Computed values

Crystal & Space group & Method & Remark & Result \\
\hline
Ge8Se7S & P-1 & r2SCAN+rVV10 and r2SCAN & - & Raman shift of the strongest line 180 cm⁻¹; area percentage of the strongest Raman peak 14; scattering efficiency of the strongest Raman-active phonon 10000 ×10⁻⁹ per cm per sr; summed Raman efficiency ΣS_i (all peaks) 73000 ×10⁻⁹ per cm per sr; average electronic dielectric constant 12.39 \\
CaPdSeO$_{6}$ & P312, #149 & r²SCAN & - & Raman shift of the strongest line 603 cm⁻¹; area percentage of the strongest Raman peak 34; scattering efficiency of the strongest Raman-active phonon 1100 ×10⁻⁹ per cm per sr; summed Raman efficiency ΣS_i (all peaks) 3100 ×10⁻⁹ per cm per sr; average electronic dielectric constant 4.93 \\
Cd4Te3Se & R3m & r2SCAN+rVV10 and r2SCAN & - & Raman shift of the strongest line 161 cm⁻¹; area percentage of the strongest Raman peak 32; scattering efficiency of the strongest Raman-active phonon 430 ×10⁻⁹ per cm per sr; summed Raman efficiency ΣS_i (all peaks) 1300 ×10⁻⁹ per cm per sr; average electronic dielectric constant 7.38 \\
Ca2CdAs2 & Cmc21 & r2SCAN+rVV10 and r2SCAN & - & Raman shift of the strongest line 103 cm⁻¹; area percentage of the strongest Raman peak 16; scattering efficiency of the strongest Raman-active phonon 780 ×10⁻⁹ per cm per sr; summed Raman efficiency ΣS_i (all peaks) 4800 ×10⁻⁹ per cm per sr; average electronic dielectric constant 9.22 \\
Ba$_{2}$MgZrS$_{5}$ & Cmc2$_{1}$, #36 & r2SCAN+rVV10 and r2SCAN & - & Raman shift of the strongest line 328 cm⁻¹; area percentage of the strongest Raman peak 18; scattering efficiency of the strongest Raman-active phonon 430 ×10⁻⁹ per cm per sr; summed Raman efficiency ΣS_i (all peaks) 2300 ×10⁻⁹ per cm per sr; average electronic dielectric constant 5.62 \\
Ga2Te3 & Cc & r2SCAN+rVV10 and r2SCAN & - & Raman shift of the strongest line 113 cm⁻¹; area percentage of the strongest Raman peak 46; scattering efficiency of the strongest Raman-active phonon 19000 ×10⁻⁹ per cm per sr; summed Raman efficiency ΣS_i (all peaks) 41000 ×10⁻⁹ per cm per sr; average electronic dielectric constant 9.94 \\
Mg$_{2}$Al$_{2}$Se$_{5}$ & P$\bar{3}$m1, #164 & r2SCAN+rVV10 and r2SCAN & - & Raman shift of the strongest line 74 cm⁻¹; area percentage of the strongest Raman peak 52; scattering efficiency of the strongest Raman-active phonon 1300 ×10⁻⁹ per cm per sr; summed Raman efficiency ΣS_i (all peaks) 2500 ×10⁻⁹ per cm per sr; average electronic dielectric constant 5.38 \\
ZnSiAsP & I2$_{1}$2$_{1}$2$_{1}$, #24 & r²SCAN & - & Raman shift of the strongest line 327 cm⁻¹; area percentage of the strongest Raman peak 26; scattering efficiency of the strongest Raman-active phonon 730 ×10⁻⁹ per cm per sr; summed Raman efficiency ΣS_i (all peaks) 2800 ×10⁻⁹ per cm per sr; average electronic dielectric constant 10.18 \\
MgAl$_{2}$Se$_{4}$ & I$\bar{4}$2m, #121 & r2SCAN+rVV10 and r2SCAN & - & Raman shift of the strongest line 137 cm⁻¹; area percentage of the strongest Raman peak 65; scattering efficiency of the strongest Raman-active phonon 920 ×10⁻⁹ per cm per sr; summed Raman efficiency ΣS_i (all peaks) 1400 ×10⁻⁹ per cm per sr; average electronic dielectric constant 5.01 \\
ScIn$_{2}$AlO$_{6}$ & R3, #146 & r²SCAN & - & Raman shift of the strongest line 209 cm⁻¹; area percentage of the strongest Raman peak 17; scattering efficiency of the strongest Raman-active phonon 48 ×10⁻⁹ per cm per sr; summed Raman efficiency ΣS_i (all peaks) 290 ×10⁻⁹ per cm per sr; average electronic dielectric constant 4.14 \\
BaYSi$_{4}$N$_{7}$ & P6$_{3}$mc, #186 & r²SCAN & - & Raman shift of the strongest line 795 cm⁻¹; area percentage of the strongest Raman peak 26; scattering efficiency of the strongest Raman-active phonon 49 ×10⁻⁹ per cm per sr; summed Raman efficiency ΣS_i (all peaks) 190 ×10⁻⁹ per cm per sr; average electronic dielectric constant 4.88 \\
KBe$_{2}$B$_{3}$O$_{7}$ & C2/c, #15 & r²SCAN & - & Raman shift of the strongest line 357 cm⁻¹; area percentage of the strongest Raman peak 16; scattering efficiency of the strongest Raman-active phonon 9.5 ×10⁻⁹ per cm per sr; summed Raman efficiency ΣS_i (all peaks) 59 ×10⁻⁹ per cm per sr; average electronic dielectric constant 2.45 \\
Ba$_{2}$SrUO$_{6}$ & P2$_{1}$/c, #14 & r²SCAN & - & Raman shift of the strongest line 713 cm⁻¹; area percentage of the strongest Raman peak 24; scattering efficiency of the strongest Raman-active phonon 160 ×10⁻⁹ per cm per sr; summed Raman efficiency ΣS_i (all peaks) 660 ×10⁻⁹ per cm per sr; average electronic dielectric constant 3.89 \\
ordered AgTe$_{0.5}$SeS$_{0.5}$ & Cc, #9 & r2SCAN+rVV10 and r2SCAN & - & Raman shift of the strongest line 193 cm⁻¹; area percentage of the strongest Raman peak 19; scattering efficiency of the strongest Raman-active phonon 84000 ×10⁻⁹ per cm per sr; summed Raman efficiency ΣS_i (all peaks) 430000 ×10⁻⁹ per cm per sr; average electronic dielectric constant 13.38 \\
LaAlWO$_{6}$ & P312, #149 & r²SCAN & - & Raman shift of the strongest line 823 cm⁻¹; area percentage of the strongest Raman peak 40; scattering efficiency of the strongest Raman-active phonon 260 ×10⁻⁹ per cm per sr; summed Raman efficiency ΣS_i (all peaks) 660 ×10⁻⁹ per cm per sr; average electronic dielectric constant 4.14 \\
Heusler UNi$_{2}$Sn & - & r²SCAN & In frozen waves, with the same functional and other k-points, the mode nearest to the one at 71 cm⁻¹ lies at 58, so that frequency is doubtful & Raman shift of the strongest line 71 cm⁻¹ \\
ZnGaAlTe$_{4}$ & I$\bar{4}$, #82 & r2SCAN+rVV10 and r2SCAN & - & Raman shift of the strongest line 107 cm⁻¹; area percentage of the strongest Raman peak 43; scattering efficiency of the strongest Raman-active phonon 5700 ×10⁻⁹ per cm per sr; summed Raman efficiency ΣS_i (all peaks) 13000 ×10⁻⁹ per cm per sr; average electronic dielectric constant 8.27 \\
LiSr$_{4}$Si$_{4}$N$_{8}$F & P4nc, #104 & r²SCAN & - & Raman shift of the strongest line 235 cm⁻¹; area percentage of the strongest Raman peak 11; scattering efficiency of the strongest Raman-active phonon 20 ×10⁻⁹ per cm per sr; summed Raman efficiency ΣS_i (all peaks) 180 ×10⁻⁹ per cm per sr; average electronic dielectric constant 4.21 \\
Heusler Co$_{2}$NbGa & - & r²SCAN & - & Raman shift of the strongest line 224 cm⁻¹ \\
K$_{2}$CdAu$_{4}$S$_{4}$ & Ibam, #72 & r²SCAN & - & Raman shift of the strongest line 53 cm⁻¹; area percentage of the strongest Raman peak 36; scattering efficiency of the strongest Raman-active phonon 350 ×10⁻⁹ per cm per sr; summed Raman efficiency ΣS_i (all peaks) 990 ×10⁻⁹ per cm per sr; average electronic dielectric constant 5.33 \\
Li2C2O4 & P21/c & r²SCAN & - & Raman shift of the strongest line 1479 cm⁻¹; area percentage of the strongest Raman peak 25; scattering efficiency of the strongest Raman-active phonon 88 ×10⁻⁹ per cm per sr; summed Raman efficiency ΣS_i (all peaks) 350 ×10⁻⁹ per cm per sr; average electronic dielectric constant 2.52 \\
scheelite zirconium orthogermanate & - & r²SCAN & - & Raman shift of the strongest line 374 cm⁻¹; area percentage of the strongest Raman peak 26; scattering efficiency of the strongest Raman-active phonon 130 ×10⁻⁹ per cm per sr; summed Raman efficiency ΣS_i (all peaks) 500 ×10⁻⁹ per cm per sr; average electronic dielectric constant 4.53 \\
Ba$_{3}$GeO$_{5}$ & P$\bar{4}$3m, #215 & r²SCAN & - & Raman shift of the strongest line 745 cm⁻¹; area percentage of the strongest Raman peak 38; scattering efficiency of the strongest Raman-active phonon 94 ×10⁻⁹ per cm per sr; summed Raman efficiency ΣS_i (all peaks) 250 ×10⁻⁹ per cm per sr; average electronic dielectric constant 3.43 \\
Ba$_{3}$Ti$_{2}$O$_{7}$ & Fmm2, #42 & r²SCAN & - & Raman shift of the strongest line 286 cm⁻¹; area percentage of the strongest Raman peak 21; scattering efficiency of the strongest Raman-active phonon 680 ×10⁻⁹ per cm per sr; summed Raman efficiency ΣS_i (all peaks) 3300 ×10⁻⁹ per cm per sr; average electronic dielectric constant 4.88 \\